AlAs$_2$Ga$_2$P [Imm2] (-1% biaxial strain in the (001) plane) was studied in PET-OMat-S (machine-learned potential), where its V/N equals 22.5 Å^3/atom.